First-principles data

formula; system; method; remark; result
Al(CH3)2Cl* dissociation to Al(CH3)Cl* and CH3* on the Al-terminated Al3Ta(110) surface at a precoverage of 15.1 F nm⁻²; supercell area of 1.4 nm²; optB88-vdW//rev-vdW-DF2; "the same calculation in rev-vdW-DF2 missed its lab check on clean surfaces' barriers; the surface itself rearranges; the layer rearranges into a lower form than its reference; the layer has a lower arrangement that the search missed; the saddle has no imaginary mode on a rigid slab; counts from the reactant's rearranged layer; the search may have missed a lower arrangement of the layer; may include a further rebuilding of the surface"; activation barrier relative to the adsorbed reactant 2.07 eV
zinc blende ZnO doped with Zr on 4.17% of cation sites, charge-compensated by cation vacancies on 4.17% of cation sites; no applied stress, one SQS realization with cell contents Zn44Zr2O48; r2SCAN+rVV10; -; "effective CN of Zr 4.3; mean bond length around Zr 2.026 angstrom; effective CN of Zn 4.0; mean bond length around Zn 1.963 angstrom; effective CN of O 3.8; mean bond length around O 1.966 angstrom"
AlN; (Li_Al + C_N) complex, charge -2, spin 1/2, about C3v symmetry, nucleus: Al with 4 N at 1.90 to 1.94 Å, 2.8 Å from the atom with the most spin; HSE06 hybrid DFT; the isotropic part lacks core polarization; "isotropic component of the aluminum-27 hyperfine interaction -8.45 MHz; axial part b of the aluminum-27 hyperfine interaction (A∥ = A_iso + 2b) 0.87 MHz"
a-HfO2 functionalized with OH at 6.7 groups/nm²; F atom (bonded to C, and to Hf of the surface) of intact adsorbed CH2F2, 0.84 nm⁻² coverage; r2SCAN ΔSCF on r2SCAN+rVV10 geometries; "not checked against measurements; one small patch, and a learned potential made the glass"; "F 1s BE shift (reference: F attached to C in CH2F2 vapor) -1.02 eV; initial-state contribution to the F 1s core-level shift relative to F bonded to C in gas-phase CH2F2 0.76 eV; final-state contribution to the F 1s core-level shift relative to F bonded to C in gas-phase CH2F2 -1.78 eV"